Al [Fm-3m, no. 225], interstitial O paired with Ti substituting for Al, 2.04 Å pair in a 108-site cell, 3 host atoms common to both first shells, O–Al coordination number 3 by PBEsol on rescaled r²SCAN geometries (remark: not checked against measurements; takes r2SCAN's k-mesh correction, which is too large for this functional; the interaction reaches far, so further shells and periodic images may matter) => binding energy (positive for attraction) -0.141 eV
Cu interstitial in a-CaMgSi2O6, averaged over cells with only the lowest-energy site of each counted by DD-PBE0 on r²SCAN geometries (remark: not checked against measurements; a learned potential made the glass) => (2+/+) level relative to the valence band maximum 3.47 eV, (+/−) level relative to the valence band maximum 5.82 eV
zinc-blende InAs [F-43m], W on In's site, in the growth that favours it most, with chemical potentials relative to the elements of 0 eV for W and -0.54 eV for In by r²SCAN+rVV10 with HSE06 band edges (remark: not checked against measurements) => formation energy (charge +3, Fermi level at VBM) 2.40 eV, formation energy (charge +2, Fermi level at VBM) 2.09 eV, formation energy (charge +1, Fermi level at VBM) 1.97 eV, defect formation energy at mid-gap 2.18 eV
a 2-atom Al cluster on bare monoclinic HfO2(-111), lowest flat-lying form by r²SCAN+rVV10 => shortest Al-Al distance in the cluster 2.45 Å, closest contact with a surface O atom 1.76 Å, qB(cluster) 1.20 e, sum of the Hirshfeld spin moments of the cluster atoms 0.0 μ_B, E_adh, frozen free-cluster reference (positive = bound) 3.38 eV
a-In–Ga–Zn–O with cation ratio In:Ga:Zn = 4:2:3, In atom (bonded to 6 O; 2.46 Å from the defect) at an O vacancy holding one H (charge -1; as H on metal; the missing O was bonded to 2 In and 2 Zn; nearest metals Zn at 1.8 Å, Zn at 1.9 Å, In at 2.1 Å, In at 2.5 Å and Zn at 3.6 Å) by LAK on r²SCAN geometries (remark: such values missed their lab check, which had only other elements; a learned potential made the glass; it may ionize in a larger cell; metals trap two of the electrons, and in HSE06 such forms are almost never as stable as charge +1) => nuclear quadrupole interaction constant C_Q(¹¹⁵In) -281 MHz
supported Ni_4 cluster on bare θ-TaN(0001), Ta-terminated, lowest total energy among the structures sampled, no cluster-surface reaction by RPBE (remark: the same calculation in r2SCAN+rVV10 missed its lab check) => per-atom dissociation energy of the supported cluster into isolated adatoms -0.02 eV, detachment energy of one atom to an isolated adatom -0.05 eV, energy per atom relative to the bulk metal -0.40 eV, Eb/n relative to isolated gas-phase atoms (positive = bound) 4.54 eV, fragmentation energy, N → 2 + 2 atoms, both fragments adsorbed -0.01 eV
Al(CH3)3_ads → Al(CH3)2_ads + CH3_ads on the Rh(111) slab (areal density of preadsorbed CH3 = 7.0 nm⁻²), 1.01 nm² of surface per periodic cell by optB88-vdW//rev-vdW-DF2 (remark: the same calculation in rev-vdW-DF2 missed its lab check on clean surfaces' barriers; the saddle has no imaginary mode on a rigid slab; the saddle is mainly another motion than the bond's breaking; it binds differently on the clean surface) => ΔΔE_TS (covered − clean, each vs. gas phase) 2.14 eV
O replacing N in the TiN(001) / a-Al2O3 / TiN(001) stack, depth in electrode 4.2 Å (from interface 1), coordination 6 Ti, sheet density 8.6×10¹³ cm⁻² by HSE06 (remark: one site in one model; only its sign was checked against measurements) => electron Schottky barrier shift (positive if the effective work function rises) 0.04 eV
inward migration of atomic hydrogen at the (111) surface of iridium, H coverage 1.7 atoms/nm², from the most stable subsurface site up to 2.15 Å deep to the most stable site at 2.15–4.3 Å depth, tunneling neglected by r²SCAN+rVV10 + harmonic transition-state theory on rescaled rev-vdW-DF2 geometries and vibrations => log₁₀[k(200 °C)/s⁻¹] 8.9, log₁₀[k(300 °C)/s⁻¹] 9.7, log₁₀[k(400 °C)/s⁻¹] 10.2
gaseous SiEt2, name: diethylsilicon by ωB97M-V//ωB97X-D3(BJ) => Si 3p weight in the hole orbital created by vertical ionization 49 %, Si 3s weight in the hole orbital created by vertical ionization 21 %, C 2p weight in the hole orbital created by vertical ionization 16 %, H 1s weight in the hole orbital created by vertical ionization 8 %, RMS radius of the vertically ionized orbital 1.8 Å
hydrogen-passivated silicon (001) 2×1 surface at −1.5% strain parallel to the surface, reaction H* + H* → H2(g) (recombinative desorption; both atoms leave one Si atom) with both atoms from the first of two neighbouring top atoms that aren't dimerised (SiH-H and SiH-H), cell cross-section 2.29 nm² parallel to the surface by HSE06-D3(BJ)//r²SCAN+rVV10 (remark: r2SCAN+rVV10 missed its lab check on barriers; a higher saddle may lie on the way) => activation energy Ea 2.05 eV, reverse activation energy from the adsorbed products 0.42 eV
gas-phase reaction ZrH → Zr + H by ωB97M(2)//PBE0-D3(BJ) (remark: not checked against measurements; spin-orbit coupling is treated only roughly; a ground state's spin is unsure) => bond-breaking enthalpy at 298 K 243.8 kJ mol⁻¹
O⁻ formation from gaseous InO(OH) by electron-induced ion-pair dissociation, leaving In(OH)⁺ by CCSD(T)//ωB97X-D3(BJ) (remark: not checked against measurements) => thermochemical threshold at 0 K 10.17 eV
hydroxylated (-111) surface of monoclinic ZrO2, bearing 4.5 bridging OH groups per square nanometre, reaction O-H* + O-Hf(C5H5)(NMe2)2* → (O)2Hf(C5H5)(NMe2)* + HNMe2 (later ligand exchange; following O-H* + HfCp(NMe2)3 → O-Hf(C5H5)(NMe2)2* + HNMe2; the grafted Hf is bonded to two O of the surface), cell cross-section 1.33 nm² parallel to the surface by r²SCAN+rVV10 (remark: this method missed its lab check on barriers) => activation energy Ea 0.38 eV, reverse activation energy from the adsorbed products 0.44 eV, overall activation energy, largest rise from any state to a later one, with desorption included 0.51 eV
vacancy of O at the 180° domain wall on (11-20) in R3c LiNbO3, on the Y wall with the defect in charge state +2 at (0.875, 0.25, 0.625) of the paraelectric parent's rhombohedral cell, one defect every 82 Å² of wall by PBEsol on r²SCAN+rVV10 geometries (remark: not checked against measurements) => domain-wall motion barrier without the defect, for the same wall area 0.172 eV
monolayer SnSe (SnS type), at +4% strain along the zigzag axis with the other axis held, uniform polarization reversal at fixed lattice by HSE06 on r²SCAN+rVV10 geometries (remark: not checked against measurements; not at this method's own saddle) => switching energy barrier 41.58 meV per 4-atom cell